First-principles data

r2SCAN+rVV10 predicts that B₄O₅F₂ [#12] has a gap slope with pressure of -125 meV/GPa, a computed gap slope with log volume of 2.08 eV, a computed least direct gap slope with log volume of 1.55 eV and a hydrostatic bulk modulus of 16.6 GPa.
DFT-r2SCAN gives Au2AgIn [Fm-3m] an interband ε2 (3 eV) of 5.5 and an interband ε2 (5 eV) of 4.4.